DFT results

Compound & Symmetry & System & Theory & Remark & Net magnetic moment [μB per atom] & measured \\
\hline
CuCl2 (cupric chloride) & P-3m1, #164 & - & r2SCAN+D3(BJ) & - & 0.33 & - \\
SrCoCO2 & P4/mmm & - & PBEsol & - & 0.13 & - \\
VHfO4 & I-4m2, #119 & - & PBEsol & - & 0.17 & - \\
antiperovskite tetrairon nitride & - & - & PBEsol & doubtful & 1.83 & saturation moment per atom = 1.8 μB \\
Fe4Co3Ni & Cmmm & -0.5% biaxial strain in the (001) plane & LDA & - & 2.00 & - \\
NiWO4 & P2/c & - & PBE+U & - & 0.00 & - \\
L12 Fe3Pt & Pm-3m & +2% biaxial strain in the (001) plane, other dimensions held & r²SCAN & - & 2.37 & unstrained Fe3Pt (Cu3Au (L1_2) type, ordered, Pm-3m): saturation moment per atom = 2.2 μB (extrapolated to 0 K, magnetization) \\
NaPtFeO3 & Fddd & - & PBE+U & - & 0.00 & - \\
NiPdPtFe & Pmmm, #47 & -3.6% biaxial strain in the (001) plane, other dimensions held & LDA (VWN) & - & 1.10 & - \\
MnCrSTe & P3m1, #156 & - & revPBE & - & 0.23 & - \\
Ca2SrIrO6 & Fm-3m & on the lattice of Ba2SrIrO6 & PBEsol & - & 0.20 & - \\
Mn5La2B2 & R-3m, #166 & - & PBE & - & 1.15 & - \\
FeTaS4 & P-6m2 & +1.5% biaxial strain in the (0001) plane & PBE+D3(BJ) & - & 0.25 & - \\
B2 platinum manganese & - & - & WC & not the ground state & 2.19 & - \\
Na2MnO3 & C2/m & - & optB86b-vdW & not the ground state & 0.50 & - \\
VCrCN & P4/mmm, #123 & - & LDA & doubtful & 0.00 & - \\
Ni2PdCo & C2/m, #12 & +2% uniaxial strain along [100] & PBE & - & 0.86 & - \\
NiKCs2F6 & Fm-3m, #225 & - & r²SCAN & - & 0.30 & - \\
Sn2MnBa & I4/mmm, #139 & - & RPBE & - & 0.00 & - \\
NiCsBO3 & P2_12_12_1, #19 & - & PBE+U & - & 0.00 & - \\
AlInCo4Ru2 & R-3m, #166 & on the lattice of Fe2Co4InAl & WC & - & 1.03 & - \\
FeNi & P-6m2, #187 & - & PBE & - & 1.62 & Fe0.5Ni0.5 (alloy, Fm-3m): saturation moment per atom = 1.56 μB (single crystal, 300 K, disordered, volume magnetization) \\
Ni2FeCrP2 & P-62m, #189 & +3% biaxial strain in the (0001) plane, other dimensions held & PBE & - & 0.72 & - \\
NiCo2Fe & P4mm, #99 & - & PBEsol & - & 1.63 & - \\